Calculated properties

indium zinc oxide (amorphous, 1 In per 3 Zn), O atom (bonded to 4 Zn; 2.89 Å from the defect) at an O vacancy holding one H (charge +1; as H on metal; the missing O was bonded to 1 In and 3 Zn; nearest metals In at 1.9 Å, Zn at 2.0 Å, Zn at 2.0 Å, Zn at 2.3 Å and Zn at 3.4 Å) | r²SCAN (remark: such values missed their lab check; a learned potential made the glass; includes a lasting rearrangement of the glass) | quadrupole coupling C_Q of ¹⁷O: 2.45 MHz | field-gradient asymmetry η: 0.56
amorphous InGaZnO4, O atom (bonded to 1 In, 2 Ga and 1 Zn; 3.01 Å from the defect) at an O vacancy holding one H (charge -1; as H on metal; the missing O was bonded to 1 In and 3 Zn; nearest metals In at 1.4 Å, Zn at 2.2 Å, Zn at 2.4 Å, Zn at 3.0 Å and In at 3.2 Å) | LAK on r2SCAN geometries (remark: such values missed their lab check; a learned potential made the glass; metals trap two of the electrons, and in HSE06 such forms are almost never as stable as charge +1; includes a lasting rearrangement of the glass) | quadrupole coupling C_Q of ¹⁷O: -1.38 MHz
amorphous In-Ga-Zn oxide (In:Ga:Zn = 4:2:3), O atom (bonded to 2 In and 1 Ga; 2.92 Å from the defect) at an O vacancy (charge 0; the missing O was bonded to 3 In; nearest metals In at 1.6 Å, In at 2.0 Å, In at 2.2 Å, Ga at 3.0 Å and Zn at 3.2 Å) | r²SCAN (remark: such values missed their lab check; a learned potential made the glass) | quadrupole coupling C_Q of ¹⁷O: 4.22 MHz | field-gradient asymmetry η: 0.83
amorphous InGaZnO_x (In/Ga/Zn molar ratio 4/1/1), O atom (bonded to 4 In; 3.34 Å from the defect) at an O vacancy (charge +2; the missing O was bonded to 3 In and 1 Zn; nearest metals Zn at 2.1 Å, In at 2.4 Å, In at 2.7 Å, In at 2.8 Å and Ga at 3.2 Å) | r²SCAN (remark: such values missed their lab check; a learned potential made the glass; includes a lasting rearrangement of the glass; the sign means little, as η is near 1) | quadrupole coupling C_Q of ¹⁷O: 2.58 MHz | field-gradient asymmetry η: 0.94
amorphous In-Ga-Zn oxide (In:Ga:Zn = 1:1:2), O atom (bonded to 2 In and 1 Zn; 2.73 Å from the defect) at interstitial H (charge -1; as H on metal; nearest metals In at 1.8 Å, In at 2.0 Å, In at 2.9 Å, Zn at 3.0 Å and Zn at 3.0 Å) | LAK on r2SCAN geometries (remark: such values missed their lab check; a learned potential made the glass; usually not the lowest form at this charge; includes a lasting rearrangement of the glass) | quadrupole coupling C_Q of ¹⁷O: 5.04 MHz
gallium zinc oxide (amorphous, 5 Ga per 1 Zn), O atom (bonded to 3 Ga at 1.84 to 1.94 Å), quenched, defect-free, sample ID 2 | LAK on r2SCAN geometries (remark: such values missed their lab check; a learned potential made the glass) | quadrupole coupling C_Q of ¹⁷O: 4.01 MHz
amorphous InGaZnO_x (In/Ga/Zn molar ratio 2/1/2), O atom (bonded to 1 In, 1 Ga and 1 Zn; 3.27 Å from the defect) at an O vacancy (charge +2; the missing O was bonded to 2 Ga and 1 Zn; nearest metals Zn at 2.1 Å, Ga at 2.3 Å, Ga at 2.8 Å, Zn at 3.1 Å and In at 3.1 Å) | r²SCAN (remark: such values missed their lab check; a learned potential made the glass) | quadrupole coupling C_Q of ¹⁷O: 4.00 MHz | field-gradient asymmetry η: 0.86
indium zinc oxide (amorphous, 1 In per 1 Zn), O atom (bonded to 4 Zn; 3.01 Å from the defect) at an O vacancy holding one H (charge +1; as H on metal; the missing O was bonded to 1 In and 3 Zn; nearest metals Zn at 1.7 Å, In at 2.2 Å, Zn at 2.4 Å, Zn at 2.5 Å and In at 3.3 Å) | r²SCAN (remark: such values missed their lab check; a learned potential made the glass) | quadrupole coupling C_Q of ¹⁷O: 2.75 MHz | field-gradient asymmetry η: 0.07
amorphous InGaZnO_x (In/Ga/Zn molar ratio 2/3/1), O atom (bonded to 2 Ga and 1 Zn; 3.32 Å from the defect) at an O vacancy (charge 0; the missing O was bonded to 1 In and 2 Ga; nearest metals In at 1.4 Å, Ga at 2.0 Å, Ga at 2.5 Å, Zn at 3.5 Å and Ga at 3.5 Å) | r²SCAN (remark: such values missed their lab check; a learned potential made the glass) | quadrupole coupling C_Q of ¹⁷O: 5.53 MHz | field-gradient asymmetry η: 0.45
amorphous In-Ga-Zn oxide (In:Ga:Zn = 1:1:4), O atom (bonded to 2 Ga and 1 Zn; to 2 Ga and 2 Zn without the defect; 3.69 Å from the defect) at an O vacancy (charge +2; the missing O was bonded to 1 In, 1 Ga and 2 Zn; nearest metals Ga at 2.0 Å, Zn at 2.1 Å, Zn at 2.6 Å, In at 2.7 Å and Zn at 3.2 Å) | r²SCAN (remark: such values missed their lab check; a learned potential made the glass; includes a lasting rearrangement of the glass) | quadrupole coupling C_Q of ¹⁷O: 4.87 MHz | field-gradient asymmetry η: 0.42
indium zinc oxide (amorphous, 1 In per 5 Zn), O atom (bonded to 1 In and 3 Zn; 3.23 Å from the defect) at an O vacancy (charge +2; the missing O was bonded to 4 Zn; nearest metals Zn at 1.9 Å, Zn at 2.0 Å, Zn at 2.1 Å, Zn at 2.5 Å and Zn at 2.9 Å) | r²SCAN (remark: such values missed their lab check; a learned potential made the glass) | quadrupole coupling C_Q of ¹⁷O: 1.00 MHz | field-gradient asymmetry η: 0.83
amorphous InGaZnO_x (In/Ga/Zn molar ratio 1/2/1), O atom (bonded to 2 Ga and 1 Zn at 1.82 to 1.97 Å), quenched, defect-free, sample ID 4 | LAK on r2SCAN geometries (remark: such values missed their lab check; a learned potential made the glass) | quadrupole coupling C_Q of ¹⁷O: 4.81 MHz
amorphous InGaZnO_x (In/Ga/Zn molar ratio 1/3/2), O atom (bonded to 1 In, 1 Ga and 2 Zn; 3.34 Å from the defect) at an O vacancy (charge +2; the missing O was bonded to 2 In and 1 Zn; nearest metals In at 2.2 Å, In at 2.5 Å, Zn at 2.7 Å, Ga at 3.4 Å and Ga at 3.5 Å) | HSE06 on r2SCAN geometries (remark: such values missed their lab check; a learned potential made the glass; includes a lasting rearrangement of the glass; the sign means little, as η is near 1) | quadrupole coupling C_Q of ¹⁷O: -1.83 MHz
amorphous InGaZnO_x (In/Ga/Zn molar ratio 5/1/3), O atom (bonded to 3 In and 1 Zn; 2.75 Å from the defect) at an O vacancy holding two H (charge +2; as one H on metal and a hydroxyl; the missing O was bonded to 2 In and 1 Zn; nearest metals In at 2.0 Å, In at 2.1 Å, Zn at 2.3 Å, In at 3.2 Å and Zn at 3.3 Å) | r²SCAN (remark: such values missed their lab check; a learned potential made the glass) | quadrupole coupling C_Q of ¹⁷O: -1.69 MHz | field-gradient asymmetry η: 0.47
amorphous InGaZnO_x (In/Ga/Zn molar ratio 3/1/1), O atom (neighbours In at 2.04 Å (which has 5 O), In at 2.11 Å (5 O), In at 2.15 Å (6 O); 2.53 Å from the defect) at an O vacancy holding two H (charge 0; as two H on metals; the missing O was bonded to 3 In and 1 Ga; nearest metals Ga at 1.8 Å, In at 2.3 Å, In at 2.7 Å, In at 2.7 Å and In at 3.4 Å) | HSE06 on r2SCAN geometries (remark: such values missed their lab check; a learned potential made the glass) | quadrupole coupling C_Q of ¹⁷O: 5.98 MHz | field-gradient asymmetry η: 0.35
indium zinc oxide (amorphous, 2 In per 1 Zn), O atom (bonded to 2 In and 1 Zn; 3.58 Å from the defect) at an O vacancy holding one H (charge +1; as H on metal; the missing O was bonded to 3 In; nearest metals In at 1.8 Å, In at 2.1 Å, In at 3.5 Å, In at 3.6 Å and In at 3.6 Å) | LAK on r2SCAN geometries (remark: such values missed their lab check; a learned potential made the glass; includes a lasting rearrangement of the glass) | quadrupole coupling C_Q of ¹⁷O: 4.83 MHz